Calculated properties

With GGA-PBEsol, we obtain for WZn₃N₄ (I4̄2m, no. 121) a formation energy of -0.33 eV per atom.
With LAK, we obtain for NiMn₂Cr (P4/mmm, no. 123) (remark: doubtful: it includes the strain energy of another functional's geometry) a formation energy of 0.36 eV per atom.
Calculations on ZnAuLaAs₂ (P3m1, no. 156) with SCAN+rVV10 yield a formation energy of -0.81 eV per atom.
With HSE, we obtain for AlCd₂NaS₄ (I4̄2m, no. 121) a formation energy of -1.07 eV per atom.
Calculations on YInTe2 (Amm2) with MS-PBEl yield a formation energy of -0.98 eV per atom.
With DFT-LDA, we obtain for Sc3Ir2Cu (Cmmm) (remark: doubtful: it includes the strain energy of another functional's geometry) a formation energy of -0.80 eV per atom.
With rVV10, we obtain for PbCdSeTe (P3m1, no. 156) a formation energy of -0.28 eV per atom.
Calculations on ordered Cs₀.₅Na₀.₅AuF₄ (Imm2, no. 44) with GGA-PBEsol yield a formation energy of -1.69 eV per atom.
With GGA-PBEsol, we obtain for AuAg₃Li₄S₄ (C2/m, no. 12) a formation energy of -0.71 eV per atom.
Calculations on AgMoFr₂I₆ (Fm3̄m, no. 225) with r²SCAN yield a formation energy of -1.05 eV per atom.
Calculations on AgScS₂ (P3m1, no. 156) with PET-MAD-S 1.6 (machine-learned potential) yield a formation energy of -1.46 eV per atom.
Calculations on ordered Ca₂AsBr₀.₅I₀.₅ (R3̄m, no. 166) with LAK (remark: doubtful: it includes the strain energy of another functional's geometry) yield a formation energy of -1.68 eV per atom.
With DFT-LDA, we obtain for ordered CaZn₀.₇₅Hg₀.₂₅As (P1, no. 1) (remark: doubtful: it includes the strain energy of another functional's geometry) a formation energy of -0.78 eV per atom.
With AM05, we obtain for Al₃Cd₃Sb₃SO₂ (Cm, no. 8) (remark: doubtful: it includes the strain energy of another functional's geometry) a formation energy of -0.54 eV per atom.
Calculations on CsVN2 (Fd-3m) with DFT-LDA yield a formation energy of -1.05 eV per atom.
With DFT-LDA, we obtain for Ta3NbVN5 (P3m1) (remark: doubtful: it includes the strain energy of another functional's geometry) a formation energy of -1.77 eV per atom.
Calculations on Ti2Ir2RhPt3 (Fmmm) with PET-MAD-S 1.6 (machine-learned potential) yield a formation energy of -0.84 eV per atom.
Calculations on WNbZrSnS8 (P-1) with r²SCAN yield a formation energy of -0.99 eV per atom.
With r²SCAN, we obtain for InCuMg₂ (Cmmm, no. 65) a formation energy of 0.00 eV per atom.
Calculations on HgHCl (P1) with SG4 (remark: doubtful: it includes the strain energy of another functional's geometry) yield a formation energy of -0.27 eV per atom.
With RPA@r2SCAN, we obtain for GaN (P4₂/mnm, no. 136) a formation energy of -0.58 eV per atom. When GaN (P63mc) is measured, the formation enthalpy is -160 kJ/mol.
With optB86b-vdW, we obtain for BaMgAu2Zn (I-4m2) a formation energy of -0.59 eV per atom.
Calculations on AuLaPbSeTe₂ (Cmcm, no. 63) with GGA-PBEsol yield a formation energy of -0.83 eV per atom.
With r2SCAN-L, we obtain for Ta3NbCr8 (P-4m2) a formation energy of -0.05 eV per atom.